Relaxed structures from a DFT study of interstitial Li at the As core of the 90° Shockley partial in BAs (F-43m)

They can include metastable forms and reference structures, such as a clean host or a free molecule. Learned potentials proposed many of the starting structures, and made any amorphous part.

The defect in the dipole's cell (As288B288Li), relaxed in r2SCAN:
577
Lattice="16.5858 -16.6472 0.0114 18.557 16.6472 -0.0169 0 0 13.5337" pbc="T T T"
As 17.337 -14.202 0.027
B 19.248 -13.492 0.025
As 13.29 -11.442 0.016
As 19.155 -11.419 0.016
B 15.241 -10.736 0.018
B 21.072 -10.7 0.01
As 9.28 -8.685 0.012
As 15.203 -8.654 0.013
As 21.04 -8.645 0.007
B 17.16 -7.964 0.013
As 17.176 -5.887 0.013
As 22.985 -5.913 0.001
B 24.931 -5.263 0.017
B 7.258 -5.171 0.008
B 13.261 -5.176 0.008
B 19.137 -5.2 0.01
As 24.959 -3.219 0.023
As 7.192 -3.077 0.002
As 13.338 -3.088 0.009
As 19.216 -3.126 0.013
B 3.222 -2.428 0.025
B 15.35 -2.416 0.011
B 21.177 -2.441 0.007
As 21.342 -0.364 0.014
As 32.377 -0.374 -0.005
As 15.565 -0.34 0.024
B 1.012 0.357 0.044
B 17.545 0.351 0.01
As 17.782 2.425 0.012
As 30.01 2.37 0.019
As 6.492 2.491 0.006
As 12.062 2.554 0.022
B 25.805 2.994 0.017
B 19.768 3.12 0.012
B 31.948 3.128 0.011
B 13.998 3.177 0.008
As 25.84 5.12 0.002
As 14.076 5.228 0.005
As 19.883 5.196 0.008
B 27.837 5.835 -0.002
B 16.019 5.905 0.004
B 21.866 5.88 0.011
As 16.053 7.966 0.003
As 21.903 7.965 0.006
B 12.193 8.639 0.004
B 17.995 8.662 0.001
B 23.874 8.654 0.006
As 12.187 10.678 0.013
As 17.979 10.733 0
As 23.86 10.752 0.001
B 14.11 11.377 -0.01
B 19.918 11.433 0.001
As 19.844 13.511 0.003
B 15.952 14.18 -0.005
B 26.899 -2.594 0.059
As 3.003 -0.335 0.071
B 6.745 0.395 0.078
As 27.143 -0.594 0.275
B 11.601 0.57 0.296
B 9.949 0.565 0.992
As 29.452 -0.546 1.544
As 9.325 2.542 1.525
B 10.28 -5.127 1.649
As 10.303 -3.007 1.589
B 7.364 5.97 1.641
As 14.415 -14.214 1.713
B 16.34 -13.499 1.716
As 16.239 -11.426 1.708
As 22.041 -11.394 1.692
B 12.255 -10.786 1.704
B 18.174 -10.729 1.707
As 12.235 -8.674 1.697
As 18.136 -8.656 1.703
As 23.931 -8.646 1.676
B 8.289 -7.968 1.705
B 14.209 -7.97 1.705
B 20.077 -7.96 1.7
B 25.876 -8.002 1.691
As 25.873 -5.975 1.697
As 14.226 -5.875 1.706
As 20.092 -5.895 1.7
As 8.291 -5.841 1.694
B 27.805 -5.319 1.731
B 16.207 -5.195 1.706
B 22.04 -5.217 1.695
As 4.248 -3.102 1.718
As 16.287 -3.114 1.711
As 22.102 -3.15 1.696
B 29.698 -2.57 1.684
B 24.053 -2.491 1.706
B 6.204 -2.365 1.729
B 12.383 -2.354 1.683
B 18.271 -2.426 1.706
As 24.175 -0.404 1.678
As 18.443 -0.349 1.715
B 20.418 0.341 1.7
B 33.248 0.347 1.696
B 14.688 0.364 1.728
As 26.725 2.297 1.747
As 14.894 2.44 1.702
As 20.719 2.411 1.701
As 3.644 2.457 1.71
B 28.871 2.975 1.696
B 16.855 3.127 1.704
B 22.758 3.082 1.699
B 5.522 3.197 1.688
B 11.177 3.306 1.682
As 28.826 5.113 1.69
As 16.962 5.2 1.697
As 22.848 5.169 1.699
As 11.203 5.311 1.689
B 24.853 5.829 1.706
B 13.142 5.935 1.693
B 18.923 5.894 1.698
As 13.159 7.972 1.695
As 18.964 7.97 1.695
As 24.876 7.951 1.696
B 15.091 8.658 1.693
B 20.923 8.665 1.696
As 15.075 10.715 1.692
As 20.911 10.749 1.694
B 16.997 11.421 1.691
B 22.866 11.456 1.694
As 16.925 13.489 1.687
B 18.837 14.201 1.692
As 18.63 16.294 1.703
As 27.797 -3.29 1.755
As 12.724 -0.282 1.768
B 26.152 0.269 1.836
B 3.973 0.377 1.773
As 6.038 -0.265 1.869
As 9.845 -0.236 3.026
B 8.351 3.279 3.248
B 9.403 -2.299 3.29
As 32.284 -0.381 3.349
B 30.253 0.303 3.318
As 8.33 5.302 3.312
As 17.335 -14.202 3.407
B 19.246 -13.49 3.408
As 13.281 -11.451 3.395
As 19.152 -11.422 3.398
B 15.236 -10.743 3.397
B 21.072 -10.718 3.391
As 9.278 -8.686 3.394
As 15.202 -8.66 3.395
As 21.037 -8.661 3.389
B 11.248 -7.956 3.384
B 17.159 -7.968 3.394
B 22.968 -7.979 3.374
As 17.177 -5.891 3.394
As 22.97 -5.939 3.383
As 11.256 -5.836 3.368
B 24.912 -5.315 3.382
B 13.249 -5.161 3.398
B 19.138 -5.202 3.392
B 7.31 -5.112 3.396
As 24.921 -3.295 3.385
As 30.636 -3.201 3.397
As 13.305 -3.064 3.408
As 19.216 -3.129 3.393
As 7.299 -2.974 3.391
B 3.203 -2.432 3.401
B 15.333 -2.408 3.408
B 21.178 -2.445 3.389
As 21.332 -0.368 3.384
As 2.976 -0.339 3.419
As 15.537 -0.333 3.449
B 23.29 0.296 3.366
B 0.999 0.358 3.4
B 11.785 0.396 3.443
B 17.536 0.352 3.424
As 17.785 2.426 3.398
As 23.701 2.358 3.412
As 29.968 2.376 3.372
As 12.024 2.483 3.371
As 6.47 2.558 3.394
B 13.972 3.141 3.39
B 19.776 3.12 3.393
B 31.927 3.116 3.377
As 25.838 5.122 3.418
As 14.063 5.207 3.384
As 19.888 5.198 3.389
B 27.836 5.834 3.389
B 16.01 5.892 3.387
B 21.873 5.883 3.388
B 10.251 5.97 3.373
As 10.251 7.994 3.381
As 16.047 7.958 3.384
As 21.912 7.974 3.385
B 12.196 8.637 3.389
B 17.989 8.657 3.386
B 23.889 8.672 3.385
As 12.189 10.67 3.399
As 17.974 10.73 3.383
As 23.888 10.784 3.381
B 14.102 11.389 3.387
B 19.911 11.43 3.383
As 19.832 13.506 3.382
B 15.939 14.183 3.374
B 26.823 -2.599 3.457
B 25.804 3.003 3.451
As 26.51 -0.593 3.69
B 6.927 0.563 3.693
B 8.57 0.557 4.401
As 24.237 -0.56 4.944
As 9.19 2.524 4.926
As 10.291 -3.007 5.04
B 7.371 5.957 5.029
As 14.393 -14.219 5.091
B 16.328 -13.507 5.096
As 16.232 -11.432 5.092
As 22.037 -11.386 5.09
B 12.279 -10.753 5.086
B 18.169 -10.734 5.09
As 12.25 -8.656 5.077
As 18.132 -8.662 5.087
As 23.934 -8.649 5.063
B 8.288 -7.97 5.087
B 14.219 -7.961 5.085
B 20.072 -7.97 5.082
B 25.873 -7.986 5.081
As 25.87 -5.956 5.087
As 14.236 -5.873 5.084
As 20.085 -5.907 5.083
As 8.29 -5.847 5.084
B 27.809 -5.31 5.097
B 16.216 -5.194 5.086
B 22.029 -5.238 5.076
B 10.273 -5.128 5.065
As 27.792 -3.279 5.116
As 22.08 -3.186 5.078
As 4.227 -3.12 5.084
As 16.301 -3.116 5.089
B 24.022 -2.576 5.069
B 29.656 -2.502 5.077
B 6.163 -2.369 5.081
B 18.288 -2.425 5.088
B 12.334 -2.349 5.121
As 29.475 -0.408 5.054
As 18.483 -0.35 5.099
B 20.462 0.346 5.085
B 33.215 0.343 5.061
B 3.852 0.374 5.122
As 26.976 2.343 5.124
As 14.878 2.44 5.092
As 20.722 2.417 5.086
As 3.64 2.463 5.089
B 16.849 3.123 5.086
B 22.741 3.096 5.083
B 28.949 3.081 5.086
B 5.525 3.216 5.09
B 11.127 3.178 5.058
As 11.175 5.238 5.06
As 16.959 5.199 5.081
As 22.844 5.18 5.082
As 28.876 5.168 5.077
B 13.122 5.898 5.074
B 18.923 5.89 5.08
B 24.843 5.856 5.088
As 13.149 7.946 5.075
As 18.963 7.967 5.077
As 24.871 7.963 5.079
B 15.085 8.642 5.074
B 20.922 8.659 5.076
As 15.073 10.701 5.072
As 20.907 10.742 5.073
B 16.994 11.421 5.072
B 22.859 11.444 5.072
As 16.923 13.495 5.07
B 18.839 14.202 5.073
As 18.63 16.294 5.069
As 5.802 -0.285 5.172
As 12.49 -0.258 5.244
B 27.504 0.299 5.202
B 14.566 0.371 5.151
As 8.675 -0.265 6.405
As 11.27 -5.856 6.75
B 9.138 -2.329 6.665
As 21.423 -0.373 6.743
B 23.468 0.303 6.73
As 23.744 2.369 6.743
B 8.347 3.259 6.66
As 8.321 5.287 6.716
B 10.248 5.95 6.749
As 17.333 -14.203 6.79
B 19.245 -13.493 6.79
As 13.286 -11.445 6.782
As 19.154 -11.421 6.783
B 15.238 -10.738 6.784
B 21.07 -10.701 6.777
As 9.282 -8.682 6.78
As 15.203 -8.655 6.78
As 21.039 -8.647 6.775
B 11.255 -7.965 6.767
B 17.161 -7.964 6.78
B 22.974 -7.963 6.758
As 17.18 -5.886 6.78
As 22.983 -5.917 6.768
B 24.925 -5.267 6.779
B 7.259 -5.171 6.774
B 13.262 -5.176 6.775
B 19.143 -5.199 6.778
As 24.957 -3.223 6.783
As 30.64 -3.209 6.758
As 7.192 -3.077 6.769
As 13.34 -3.087 6.777
As 19.226 -3.124 6.78
B 26.891 -2.604 6.818
B 3.22 -2.428 6.789
B 15.353 -2.415 6.779
B 21.198 -2.445 6.773
As 32.334 -0.374 6.769
As 2.997 -0.336 6.83
As 15.569 -0.339 6.793
B 30.371 0.295 6.754
B 1 0.356 6.799
B 6.745 0.395 6.844
B 17.553 0.351 6.78
As 17.785 2.425 6.778
As 29.992 2.367 6.777
As 6.492 2.49 6.773
As 12.061 2.554 6.789
B 25.817 3.017 6.768
B 19.773 3.119 6.774
B 31.936 3.123 6.775
B 13.996 3.178 6.776
As 25.847 5.133 6.766
As 14.075 5.229 6.772
As 19.885 5.196 6.773
B 27.841 5.841 6.766
B 16.018 5.906 6.77
B 21.868 5.879 6.772
As 10.25 7.982 6.755
As 16.052 7.968 6.768
As 21.904 7.965 6.77
B 12.196 8.628 6.763
B 17.994 8.664 6.767
B 23.874 8.655 6.771
As 12.189 10.66 6.767
As 17.977 10.736 6.765
As 23.86 10.753 6.767
B 14.104 11.382 6.755
B 19.916 11.435 6.766
As 19.841 13.512 6.767
B 15.943 14.184 6.759
As 27.145 -0.594 6.977
B 11.6 0.57 7.064
B 9.948 0.566 7.76
As 9.324 2.543 8.293
As 23.931 -8.644 8.444
B 10.28 -5.125 8.415
As 10.304 -3.006 8.356
B 12.384 -2.354 8.45
As 29.478 -0.543 8.434
B 22.761 3.084 8.444
B 7.363 5.972 8.409
As 14.417 -14.214 8.475
B 16.342 -13.498 8.479
As 16.24 -11.425 8.474
As 22.04 -11.393 8.459
B 12.26 -10.783 8.473
B 18.176 -10.727 8.473
As 12.238 -8.671 8.464
As 18.139 -8.654 8.47
B 8.291 -7.965 8.472
B 14.212 -7.968 8.473
B 20.081 -7.956 8.468
B 25.872 -7.996 8.46
As 25.871 -5.966 8.468
As 14.229 -5.873 8.473
As 20.099 -5.891 8.469
As 8.291 -5.839 8.461
B 27.815 -5.352 8.477
B 16.212 -5.193 8.473
B 22.049 -5.21 8.464
As 27.819 -3.346 8.488
As 4.247 -3.102 8.483
As 16.294 -3.111 8.477
As 22.12 -3.142 8.47
B 29.703 -2.576 8.464
B 24.077 -2.487 8.477
B 6.203 -2.365 8.495
B 18.284 -2.425 8.473
As 18.48 -0.351 8.468
As 24.257 -0.414 8.477
As 12.724 -0.281 8.534
B 20.485 0.339 8.455
B 26.226 0.254 8.535
B 33.256 0.348 8.454
B 3.971 0.378 8.535
B 14.688 0.365 8.494
As 26.751 2.313 8.485
As 14.895 2.442 8.469
As 20.73 2.411 8.459
As 3.643 2.457 8.475
B 28.888 2.975 8.466
B 16.856 3.127 8.469
B 5.521 3.198 8.455
B 11.176 3.307 8.45
As 28.833 5.115 8.459
As 16.962 5.201 8.463
As 22.852 5.173 8.459
As 11.202 5.311 8.456
B 24.856 5.836 8.468
B 13.142 5.935 8.46
B 18.924 5.894 8.463
As 13.16 7.972 8.462
As 18.964 7.971 8.46
As 24.876 7.956 8.462
B 15.091 8.66 8.458
B 20.923 8.665 8.46
As 15.074 10.716 8.456
As 20.911 10.749 8.46
B 16.997 11.422 8.456
B 22.866 11.457 8.46
As 16.924 13.491 8.452
B 18.837 14.202 8.455
As 18.633 16.295 8.46
As 6.036 -0.265 8.633
As 9.844 -0.236 9.793
B 8.351 3.28 10.015
B 22.976 -7.963 10.143
As 11.257 -5.834 10.135
B 9.403 -2.299 10.057
As 27.25 -0.653 10.082
As 32.356 -0.37 10.141
B 30.388 0.298 10.109
As 30.002 2.367 10.139
As 12.024 2.483 10.138
B 31.945 3.123 10.144
As 8.33 5.303 10.079
B 10.251 5.973 10.14
As 10.252 7.998 10.149
As 16.047 7.958 10.15
As 21.912 7.974 10.15
As 17.974 10.73 10.148
As 23.887 10.785 10.148
B 19.911 11.43 10.149
As 19.833 13.506 10.147
B 15.953 14.186 10.145
As 17.338 -14.2 10.172
B 19.248 -13.487 10.174
As 13.29 -11.446 10.163
As 19.155 -11.419 10.165
B 15.242 -10.739 10.164
B 21.076 -10.712 10.158
As 9.282 -8.682 10.162
As 15.206 -8.657 10.162
As 21.043 -8.652 10.157
B 11.251 -7.953 10.151
B 17.163 -7.965 10.161
As 17.182 -5.888 10.161
As 22.985 -5.916 10.155
B 24.927 -5.265 10.158
B 13.251 -5.16 10.165
B 19.143 -5.197 10.16
B 7.309 -5.112 10.163
As 24.961 -3.222 10.172
As 30.65 -3.206 10.167
As 13.307 -3.063 10.174
As 19.228 -3.124 10.162
As 7.299 -2.973 10.158
B 26.897 -2.632 10.181
B 3.203 -2.431 10.167
B 15.336 -2.408 10.172
B 21.194 -2.44 10.163
As 21.371 -0.366 10.162
As 2.979 -0.337 10.182
As 15.546 -0.332 10.207
B 23.334 0.279 10.196
B 1.006 0.359 10.162
B 11.785 0.396 10.209
B 17.551 0.352 10.179
As 17.789 2.426 10.16
As 23.658 2.392 10.18
As 6.469 2.559 10.161
B 25.826 3.049 10.202
B 13.972 3.143 10.157
B 19.779 3.118 10.155
As 25.845 5.144 10.183
As 14.062 5.21 10.152
As 19.888 5.197 10.153
B 27.846 5.839 10.156
B 16.011 5.893 10.153
B 21.874 5.881 10.152
B 12.198 8.638 10.157
B 17.99 8.657 10.151
B 23.889 8.672 10.152
As 12.193 10.67 10.165
B 14.11 11.385 10.156
B 6.925 0.564 10.459
Li 25.547 0.877 10.607
B 8.569 0.557 11.168
As 9.189 2.524 11.693
As 12.253 -8.655 11.844
As 23.938 -8.643 11.829
B 20.074 -7.965 11.849
B 25.875 -7.976 11.847
As 14.236 -5.872 11.85
B 22.03 -5.226 11.847
B 10.273 -5.128 11.832
As 10.291 -3.006 11.806
B 29.684 -2.504 11.849
B 6.163 -2.368 11.848
As 29.566 -0.399 11.832
B 33.274 0.347 11.84
B 28.988 3.079 11.85
B 11.127 3.179 11.825
As 11.175 5.239 11.827
As 16.96 5.198 11.846
As 28.885 5.169 11.845
B 13.121 5.901 11.843
B 18.924 5.889 11.846
B 7.372 5.962 11.795
As 13.148 7.951 11.846
As 18.964 7.966 11.843
As 24.87 7.963 11.848
B 15.087 8.64 11.842
B 20.922 8.658 11.843
As 15.077 10.696 11.84
As 20.907 10.741 11.84
B 16.998 11.418 11.841
B 22.859 11.444 11.84
As 16.932 13.491 11.838
B 18.847 14.202 11.843
As 18.661 16.298 11.846
As 14.409 -14.217 11.861
B 16.337 -13.503 11.864
As 16.237 -11.428 11.859
As 22.039 -11.383 11.857
B 12.286 -10.75 11.853
B 18.173 -10.731 11.857
As 18.135 -8.659 11.854
B 8.288 -7.97 11.854
B 14.22 -7.959 11.852
As 20.088 -5.903 11.852
As 25.876 -5.942 11.854
As 8.29 -5.846 11.85
B 27.818 -5.302 11.87
B 16.216 -5.193 11.852
As 27.814 -3.272 11.883
As 22.097 -3.174 11.855
As 4.227 -3.12 11.851
As 16.301 -3.115 11.854
B 24.031 -2.528 11.863
B 18.286 -2.424 11.852
B 12.335 -2.349 11.887
As 24.252 -0.514 11.912
As 5.802 -0.284 11.939
As 18.479 -0.349 11.858
B 20.451 0.346 11.851
B 27.553 0.262 11.934
B 3.851 0.374 11.89
B 14.57 0.371 11.913
As 14.88 2.44 11.857
As 20.71 2.418 11.855
As 27.017 2.353 11.918
As 3.64 2.464 11.856
B 16.851 3.122 11.85
B 22.722 3.108 11.867
B 5.525 3.218 11.857
As 22.838 5.186 11.853
B 24.84 5.854 11.859
As 12.493 -0.259 12.008
As 8.675 -0.265 13.171
B 9.138 -2.329 13.431
B 8.348 3.259 13.426
B 11.253 -7.967 13.533
B 22.976 -7.96 13.525
As 11.269 -5.857 13.516
As 30.65 -3.219 13.527
B 23.305 0.29 13.518
B 30.437 0.303 13.516
As 23.704 2.352 13.525
As 8.322 5.288 13.481
B 10.25 5.951 13.514
As 10.251 7.983 13.52
